Q: What does r²SCAN give for Zr<sub>3</sub>Ni<sub>4</sub>Bi<sub>2</sub>Sb<sub>2</sub> (I-42m) (at 300 kelvin)?
A: The κ<sub>ph</sub> is 6.2 W m⁻¹ K⁻¹, the isotopically pure κ<sub>ph</sub> is 6.3 W m⁻¹ K⁻¹, the lattice thermal conductivity at a grain size of 100 nm is 3.4 W m⁻¹ K⁻¹, the phonon thermal diffusivity is 3.3 mm²/s, the ρc_v is 1.88 MJ/(m³ K) and the mode-heat-capacity-weighted average anharmonic linewidth as a percentage of frequency is 0.72.

Q: What does r²SCAN give for ordered Ba<sub>0.5</sub>Ca<sub>0.5</sub>ScF<sub>5</sub> (I4/mmm) (at 300 kelvin)?
A: The κ<sub>ph</sub> is 2.1 W m⁻¹ K⁻¹, the isotopically pure κ<sub>ph</sub> is 2.1 W m⁻¹ K⁻¹, the lattice thermal conductivity at a grain size of 100 nm is 1.8 W m⁻¹ K⁻¹, the phonon thermal diffusivity is 0.74 mm²/s, the ρc_v is 2.85 MJ/(m³ K) and the mode-heat-capacity-weighted average anharmonic linewidth as a percentage of frequency is 3.5.